When yttrium zinc gallium oxide (YZnGaO4) (P1) is calculated with r2SCAN, the formation energy is -2.6 eV/atom.
We ran r2SCAN+U on yttrium gallium oxide (Y3GaO6) (R-3) (spin-restricted) and found that its formation energy is -3.5 eV/atom.